r2SCAN-D4//ωB97X-D3(BJ) predicts that the gas-phase dissociative ionization e⁻ + GaHEt2 → GaHEt + C2H5⁺ + 2 e⁻ (remark: not checked against measurements) has a thermodynamic threshold energy at 0 K of 11.01 eV.
B2GP-PLYP-D3(BJ)//ωB97X-D3(BJ) gives the gas-phase dissociative ionization e⁻ + IrO2Br → IrOBr + O⁺ + 2 e⁻ (remark: not checked against measurements) a thermodynamic threshold energy at 0 K of 18.86 eV.
PBE0-D3(BJ)//ωB97X-D3(BJ) gives the gas-phase ion-pair formation e⁻ + WO2(OH)(OtBu) → WO(OH)(OtBu)⁺ + O⁻ + e⁻ (remark: not checked against measurements) a thermodynamic threshold energy at 0 K of 12.75 eV.
B2GP-PLYP-D3(BJ)//ωB97X-D3(BJ) gives the dissociative attachment process e + SF2Cl → Cl + SF2⁻ in the gas phase (remark: not checked against measurements) a thermodynamic threshold energy at 0 K of -0.54 eV.